First-principles data

NiIr3Si4 (space group R3) was studied in LAK (remark: doubtful: it includes the strain energy of another functional's geometry), where its heat of formation equals -0.49 eV/atom.
Within PBE+U, Cr2Ti3Li4O12 (space group P-1) is found to have a heat of formation of -2.77 eV/atom.
Within MACE-MPA-0 (machine-learned potential), CaCuOS (space group Cmcm) (remark: doubtful: it relaxed to a cell whose proportions differ from the given one's by over 8%) is found to have a heat of formation of -1.48 eV/atom.
Within PET-OMat-S (machine-learned potential), GaAl3S6 (space group R3) is found to have a heat of formation of -0.88 eV/atom.